DFT results

formula; symmetry; theory; remark; energy relative to the composition-weighted average of ScBr3 and ScCl3 in their R-3 forms [meV atom⁻¹]
ScBrCl2; P1; r²SCAN0; doubtful: it includes the strain energy of another functional's geometry; 2.325